DFT results

Q: What does PBE0-D3(BJ)//ωB97X-D3(BJ) give for the gas-phase dissociative electron attachment e⁻ + GaH2(NMe2) → GaH2⁻ + NMe2 (remark: not checked against measurements)?
A: The minimum energy thermochemically required for the reaction at 0 K is 2.17 eV.

Task: estimate the B2GP-PLYP-D3(BJ)//ωB97X-D3(BJ) result for the gas-phase dissociative ionization e⁻ + SiMe(OH)2 → SiMe(OH)⁺ + OH + 2 e⁻ (remark: not checked against measurements).
Answer: minimum energy thermochemically required for the reaction at 0 K 12.01 eV